Formula  Symmetry  Case  Method  Result
S1 Se1 Sn1  -  2D sheet  PBE+D3  calculated lowest direct bandgap 1.385 eV
Li1 O4 W2  Fd-3m  at 6 gigapascals  PET-OMAD-S (machine-learned potential)  volume 9.8 Å^3/atom
GeSi2O6  C222  -0.5% biaxial strain in the (001) plane  DFT (PBE)  volume 14.8 Å^3/atom
ZnHg3SeTe3  P4/mmm  -  DFT (PBEsol)  density 9.292 g/cm3; mean nearest-neighbour distance 2.926 angstrom; lattice parameter a 5.853 angstrom; c 5.890 angstrom; mean bond length between the Zn site and its 6 nearest neighbours 2.933 angstrom